Simulation summary

Compound, Space group, Case, Functional, Remark, Result
a-InGaZnO4 at a low density of 5.53 g/cm³, -, "O atom (bonded to 1 In, 1 Ga and 2 Zn; to 1 In, 1 Ga and 1 Zn without the defect; 2.87 Å from the defect) at an O vacancy holding one H (charge -1; as H on metal; the missing O was bonded to 2 In, 1 Ga and 1 Zn; nearest metals Zn at 1.6 Å, In at 2.0 Å, In at 2.7 Å, Ga at 3.3 Å and Zn at 3.4 Å)", LAK on r2SCAN geometries, "such values missed their lab check; a learned potential made the glass; metals trap two of the electrons, and in HSE06 such forms are almost never as stable as charge +1; includes a lasting rearrangement of the glass", ¹⁷O QCC (C_Q) -3.21 MHz
alpha-aluminum oxide, R-3c, "point defect Au_i, net magnetization 0 μB (q = +5), 1 μB (q = +4)", DFT-HSE06, the same atoms are lower as another defect; one charge is never the lowest (negative U); an unsure charge correction, mass-weighted atomic displacement between the relaxed +5 and +4 charge states 1.57 amu^½ Å; maximum atomic displacement between charge states +5 and +4 0.18 angstrom
bare MgO(100), -, "etch step COF2(g) → COF (on 1 Mg and 1 O) + F (on 2 Mg) (COF2 breaking its C-F bond), 1.41 nm² cell", HSE06-D3(BJ)//r2SCAN+rVV10, not checked against measurements; the product is barely a minimum, energy of the product state with respect to the non-interacting reactants -0.73 eV
La-doped polar orthorhombic Hf0.5Zr0.5O2 (Pca2₁) with La on 12.5% of cation sites and charge-compensating vacancies on 3.12% of O sites, -, "coherently strained (001) film, +2% biaxial, disorder represented by one Hf14Zr14La4O62 quasirandom cell, single ferroelectric domain, 1-axis long, 3-axis parallel to the fluorite-referenced polarization", DFT (LDA), not checked against measurements; the polar phase is strongly distorted, piezoelectric stress constant e33 -1.23 C m⁻²; piezoelectric stress constant e31 -1.26 C m⁻²; piezoelectric stress constant e32 -1.54 C m⁻²; piezoelectric stress constant e15 -0.10 C m⁻²; piezoelectric stress constant e24 0.58 C m⁻²